First-principles data

Task: estimate the ωB97X-D3(BJ) result for gaseous InCl(NH2)2⁺ (doublet, cation of: diamidochloroindium).
Answer: In–Cl distance 2.238 angstrom, shortest In–N bond length (central atom to ligand) 1.952 angstrom, longest In–N distance from the central atom to a ligand 2.272 angstrom, minimum Cl-In-N angle 99 °, largest ∠Cl–In–N 154 ° and angle between two In–N bonds 106 °

Task: estimate the CCSD(T)//ωB97X-D3(BJ) result for the gas-phase dissociative ionization e⁻ + Ir(NH2)3 → Ir(NH2)2⁺ + NH2 + 2 e⁻ (remark: not checked against measurements; a ground state's spin is unsure).
Answer: 0 K thermochemical threshold energy 11.44 eV

Task: estimate the r²SCAN+rVV10 result for an O atom (bonded to Mo) of intact adsorbed MoO2Cl2 on Ir(111) slab with a p(2×2) array of O adatoms in threefold fcc positions (¼ monolayer) (at a coverage of 0.98/nm²) (remark: a bond of the surface opens).
Answer: O-Mo bond distance 1.68 angstrom and vertical distance above the highest heavy atom of the adsorbate-free surface 3.2 angstrom

Q: What does r2SCAN meta-GGA give for the Σ5 (210)[001] symmetric tilt grain boundary in rock-salt HfN (remark: not checked against measurements)?
A: The specific grain boundary energy is 1.779 J/m2 and the area-normalised excess volume is 0.48 angstrom.

Q: What does harmonic transition-state theory on optB88-vdW//rev-vdW-DF2 give for the reaction CCHCC* → CHC* + C2* on Si-terminated PtSi(011) (axes b < a < c) (remark: the same calculation in rev-vdW-DF2 missed its lab check on barriers)?
A: The log₁₀ of the forward rate constant k_f (s⁻¹) at 200 °C is -7.9, the log₁₀ of the forward rate constant k_f (s⁻¹) at 300 °C is -4.2, the log₁₀ of the forward rate constant k_f (s⁻¹) at 400 °C is -1.5 and the common logarithm of the rate constant of the back reaction in s⁻¹ per site, at 300 °C and unit coverages is 5.7.

Q: What does RPBE//r²SCAN+rVV10 give for the reaction H2O(g) → O(surface) + H2(g) on Al(111) surface carrying 7.3 adsorbed oxygen atoms per nm², with no termination before adsorption (in-plane supercell area: 0.83 nm2) (remark: r2SCAN+rVV10 missed its lab check)?
A: The avg. reaction energy, zero to current coverage is -1.75 eV.

Task: estimate the r2SCAN meta-GGA result for Hf0.5Zr0.5O2 with the monoclinic P21/c structure, Sb acceptors on 6.25% of the cation sublattice, O-site vacancies (1.56%) providing charge compensation (no applied stress, one SQS realization with cell contents Hf15Zr15Sb2O63) (remark: not checked against measurements).
Answer: relative energy with respect to the ferroelectric Pca2_1 phase -37.0 meV per formula unit

Q: What does ωB97M-V/SMD//B3LYP-D4 give for the acidic hydrolysis of SiCl2(OH)-Cl with H3O⁺ in aqueous solution (Si–Cl bond scission) (microsolvated by 3 extra waters, 1 mol/L etchant, associative route) (remark: this method missed its lab check; probably too high, as the hydronium must stay beside the bond)?
A: The Gibbs free energy barrier at 25 °C (largest rise from the reactants or any preceding minimum) is 71.4 kJ mol⁻¹, the log10 of the Eyring rate constant per bond (s⁻¹) at 25 °C and 1 M etchant is 0.3 and the Eyring log(k_2/M⁻¹ s⁻¹) per bond at 25 °C and infinite dilution is 0.3.

Task: estimate the r²SCAN+rVV10 result for antipolar Pbca ZrO2 co-doped with 3.12% Gd and 3.12% Ga on the cation sublattice and charge-compensated by 1.56% vacancies on the O sublattice (no applied stress, one SQS realization with cell contents Zr30GdGaO63).
Answer: cell volume normalized per cation site 33.79 Å3

Q: What does HSE06 + transition-state theory with a kT/h prefactor give for host O atom near the interface of a-Al2O3 on a-InGaZnO4 (3.2 Å into the amorphous Al2O3 from interface 1, total charge +1, reaction: O-H → H on another O, sought towards the channel's middle) (remark: one path at one site in one model; not checked against measurements)?
A: The log10(k_f/s⁻¹) with zero-point energy correction at 125 °C is 4.5 and the log10(k_f/s⁻¹) with zero-point energy correction at 400 °C is 8.1.

Q: What does B2GP-PLYP-D3(BJ)//ωB97X-D3(BJ) give for the gas-phase dissociative electron attachment e⁻ + CF2CFCF2 → CF2=C=CF2⁻ + F (parent molecule: pentafluoroallyl radical) (remark: not checked against measurements)?
A: The 0 K thermochemical threshold energy is 2.09 eV.

Q: What does transition-state theory on rev-vdW-DF2//r²SCAN+rVV10 give for the reaction Ru(EtCp)(dmpd) → Ru(dmpd)* + EtCp* (Ru(EtCp)(dmpd) = (2,4-dimethylpentadienyl)(ethylcyclopentadienyl)ruthenium) at a full inhibitor layer of acetic acid (bound by AcOH → C2H3O2* + ½ H2; 5.6 per nm²) on TiN (100), bare (cell footprint 1.78 nm², gas pressure set to 10 Pa) (remark: not checked against measurements; a surface atom is drawn up, over an unknown barrier; from a constrained structure, not a true saddle; its electronic state is in doubt; with estimated vibrations)?
A: The lg(k/s⁻¹) for the reaction starting from the adsorbed state, 250 °C is -51.9.

Task: estimate the HSE06 hybrid DFT result for the O-site F dopant in amorphous InGaZnO (In/Ga/Zn = 2/3/1) (O site, pre-defect bonds 1.86/2.06 Å to Ga and 2.20/2.23 Å to In, E_F = E_C, vs. ½F2 and ½O2) (remark: a learned potential made the glass; not checked against measurements; one site in one model).
Answer: formation energy of the defect in the +1 charge state 0.08 eV

Task: estimate the PBEsol + Landauer transport result for Ag_Ru substitution at the Σ3 (112)[1-10] STGB in CsCl-type RuAl (solute coverage of 1.15 nm⁻²) (remark: the same calculation in r2SCAN missed its lab check on pure metals' clean boundaries; the solute hardly binds there; the solute's site lies off the boundary plane; may not be converged).
Answer: solute-induced increase in specific grain boundary resistance 0.040 fΩ m², specific resistance 0.662 fΩ m², electron reflection coefficient R (mean) 47.5 % and Landauer–Büttiker conductance per unit area 0.7172 ×10¹⁵ S/m²

Task: estimate the r²SCAN+rVV10 result for the reaction [C4H11O3Si]* + Mo(CO)6 → [C4H11O3Si]Mo(CO)5* + CO at a full inhibitor layer of butyltrihydroxysilane (bound by Si(nBu)(OH)3 + NH2* → SiC4H11O3* + NH3; 3.4 per nm²), less one molecule per cell, on amorphous Si3N4 with 4.3 NH2 and 4.3 NH per nm² (1.16 nm² cell) (remark: an unconfirmed saddle; one patch of a glass that a learned potential made; the reference layer relaxed to a lower form; the slab has a lower form).
Answer: reacting Mo-O distance at the transition state 2.73 angstrom and reacting Mo-C distance at the transition state 2.71 angstrom

Task: estimate the rev-vdW-DF2 result for the reaction NH3* + Cl* → NH2* + HCl* on Co/Si-terminated CoSi2(110) (remark: not checked against measurements).
Answer: reaction energy with each species adsorbed separately 0.82 eV

Q: What does r²SCAN ΔSCF on r²SCAN+rVV10 geometries give for a surface Ge atom (bonded to 3 Ge, and to C of the adsorbate; 0.4 Å below the adsorbate-free surface's top heavy atom) beside reacted ZnEt2 (split into C2H5Zn (on Ge) and C2H5 (on Ge)) on clean Ge(100)-p(2×2) surface with asymmetric dimers (at a coverage of 0.78/nm²) (remark: its lab check passed, but had no case like this; a 3p hole stands in for the 3d one; other products may be lower)?
A: The Ge 3d5/2 XPS binding energy referred to the vacuum level of the surface before adsorption and calibrated to a single measured peak is 33.95 eV, the Ge 3d5/2 chemical shift referenced to the substrate's own Ge 3d5/2 line is 0.15 eV, the initial-state Ge 3d5/2 chemical shift referenced to the substrate signal is 0.00 eV and the Ge 3d5/2 final-state shift vs. the substrate line is 0.15 eV.

Task: estimate the binary-encounter-Bethe (BEB) theory on Hartree-Fock orbitals with an ωB97M-V threshold result for gaseous CH3CF=CH2 (name: 2-fluoropropene).
Answer: total electron ionization (EI) cross-section maximum 7.75 Å²

Task: estimate the LC-ωPBE-D3(BJ)/SMD//B3LYP-D4 result for Ge-H bond scission by HF in Ge(GeH3)(OH)2-H (a Ge model cluster) in water (microsolvated by 3 extra waters, 1 mol/L etchant, associative route) (remark: this method missed its lab check; in ωB97M-V/SMD it lies below a neighboring minimum, so is no barrier from that side).
Answer: Gibbs activation energy ΔG‡ of TS1 measured from the separate reactants (2 H transfers with formation of the Ge-F bond, 25 °C) 54.7 kJ mol⁻¹

Q: What does PBEsol on HSE06 geometries give for Mg on Si's site in 4H-SiC [P63mc] (4H polytype, charge 0, spin 1, on the quasi-cubic site of Si, about Cs symmetry, nucleus: C with 3 Si at 1.85 to 1.86 Å and 1 Mg at 2.15 Å, with the most spin)?
A: The A_iso(¹³C) is 11.4 MHz, the dipolar ¹³C hyperfine coupling constant T (A∥ = a_iso + 2T) is 15.7 MHz and the integrated spin magnetization in the atom's Voronoi volume is 0.346 electrons.

Task: estimate the PBE0-D3(BJ) result for the gas-phase reaction Nb(OiPr)5 → NbH(OiPr)4 + Me2CO (remark: not checked against measurements).
Answer: enthalpy change of the reaction at 298 K 172.6 kJ mol⁻¹ and ΔS_rxn at 298 K and 1 bar 194 J/(mol K)

Task: estimate the r²SCAN-D4//PBE0-D3(BJ) result for the gas-phase reaction SiCl3(OH) → SiCl3 + OH (remark: not checked against measurements).
Answer: bond dissociation enthalpy at 298 K 514.5 kJ mol⁻¹

Task: estimate the PBE0-D3(BJ)//ωB97X-D3(BJ) result for gas-phase negative ion formation via e⁻ + MgFCl → MgF⁻ + Cl (remark: not checked against measurements).
Answer: 0 K thermochemical threshold energy 3.28 eV

Task: estimate the HSE06 on r²SCAN geometries result for an H atom (of a hydroxyl; nearest O at 0.976 and 1.97 Å; its O has Zn at 2.05 Å (which has 5 O), Zn at 2.11 Å (5 O), In at 2.23 Å (5 O)) at interstitial H (charge -1; as a hydroxyl; nearest metals Zn at 2.5 Å, Zn at 2.6 Å, Ga at 2.7 Å, In at 2.8 Å and Ga at 3.0 Å) in amorphous In-Ga-Zn-O (In:Ga:Zn = 2:1:1) (remark: such values missed their lab check, which had only other elements; a learned potential made the glass; the structure isn't a minimum in HSE06; metals trap two of the electrons, and in HSE06 such forms are almost never as stable as charge +1; includes a lasting rearrangement of the glass).
Answer: ²H NMR quadrupolar coupling parameter C_Q 0.263 MHz and EFG asymmetry parameter η 0.01